At the HSE level, monoclinic Ca₂ZnNSb (No. 11) ((100) biaxial strain, ε = -1%) shows a calculated energy gap of 0.79 eV.
According to HSE, tetragonal Sb₄GaAs₅ (No. 82) has a calculated energy gap of 0.33 eV.
At the evGW0@r²SCAN level, monoclinic RbAg₂AuSe₂ (No. 12) shows a calculated energy gap of 2.74 eV.
At the rev-vdW-DF2 level, MoPt2Se5Te (Cm) shows a calculated energy gap of 0.00 eV.
At the GW (G0W0@HSE06) level, tetragonal Rb₅AgO₂Te (No. 123) (in the unit cell of Cs₅AgO₂Te) shows a calculated energy gap of 2.62 eV.
According to GGA-PBEsol, tetragonal NaLaTi₂O₆ (No. 123) has a calculated energy gap of 1.96 eV.
At the r²SCAN-L level, cubic RhPt₃ (No. 221) (+2.4% (001) biaxial strain, out-of-plane dimension fixed) shows a calculated energy gap of 0.00 eV.
According to HSE, monoclinic Fe₂P₂O₇ (No. 12) (uniaxially strained by +0.5% along [010]) (remark: doubtful: this method may have relaxed the cell to another structure than the given one) has a calculated energy gap of 1.30 eV.
At the optPBE-vdW level, Sn2Zn2TeSSe2 (P3m1) (at 2 GPa) shows a calculated energy gap of 0.00 eV.
At the HSE06+D3(BJ) level, hexagonal Nb₃VTe₈ (No. 187) shows a calculated energy gap of 0.00 eV.
At the HSE03 level, monoclinic IrAg₂Cu₂Al₅ (No. 8) shows a calculated energy gap of 0.00 eV.
According to GLLB-SC, BeZnSiGeAs4 (C2) (C2 order) has a calculated energy gap of 1.30 eV.